First-principles data

Formula, Space group, System, Method, Remark, V/N [Å³ per atom]
TaNb3As2P2, Cm, +2% biaxial strain in the (001) plane, DFT (r2SCAN), -, 17.1
Fe3Ni2, P4/mmm, -, EAM (force field), -, 11.4
LuScO2Br2, P4mm, -, optB88-vdW, -, 19.0
Ga2AlN3, P3m1, -, DFT (PBEsol), -, 11.4
PrMn4Co8, I4/mmm, -, DFT (PBE), -, 12.5
HfSe2, I-42d, -, DFT (PBEsol), doubtful: it relaxed to a cell whose proportions differ from the given one's by over 8%, 31.0
InAlO3, P63/mmc, under an applied pressure of 6 GPa, PET-OMat-S+D3(BJ) (machine-learned potential), -, 10.7
W3MoS3Se5, Cm, -1.6% biaxial strain in the (100) plane, GFN1-xTB (tight binding), -, 17.8